C16H16Se4 (P21/c) by r2SCAN+rVV10 -> dNN(C–H) 1.09 angstrom, C–C nearest-neighbor distance 1.23 angstrom, dNN(C–Se) 1.81 angstrom
La₆Sb₂Te₃S (#12) by r2SCAN+rVV10 (remark: metallic, and in good metals electrons carry most of the heat) -> bulk modulus divided by modulus of rigidity 1.87, longitudinal sound velocity 4.08 km s⁻¹, transverse elastic wave velocity vt 2.28 km s⁻¹, Debye velocity 2.54 km s⁻¹, Debye temperature θD 236 K, theoretical minimum κL 0.47 W/mK
Au₂RaF₁₂ (#115) by hybrid DFT (HSE06) -> theoretical bandgap 4.03 eV
Zr6ZnGa2 (P-62m) by DFT (r2SCAN) -> bare plasma frequency ωpl 2.26 eV, Fermi velocity vF (rms) 1.96 ×10⁵ m/s, electrical resistivity times electron MFP 21.7 ×10⁻¹⁶ Ω m², ωp,min 1.79 eV, highest plasma frequency ωp in any direction 2.99 eV, resistivity scaling figure of merit ρλ for the best axis 13.7 ×10⁻¹⁶ Ω m²
Pt₃Ge₄ (#166) by DFT (r2SCAN) -> theoretical bandgap 0.00 eV
Os₂Hg₂O₇ pyrochlore by DFT (r2SCAN) -> total magnetic moment per atom 0.00 μB/atom
Ga₅Ru₆Ge (#65) by DFT (r2SCAN) -> per-atom electron population of the occupied Ge(4s) states 1.2, mean energy of the filled germanium 4s states measured from the Fermi level -9.83 eV, per-atom electron population of the occupied Ge(4p) states 2.5, mean energy of the filled germanium 4p states measured from the Fermi level -4.47 eV
RhRu₃ (#59) by DFT (r2SCAN) -> reflectance at 450 nm 73 %, reflectance at 550 nm 73 %, reflectance at 633 nm 70 %, reflectance at 650 nm 70 %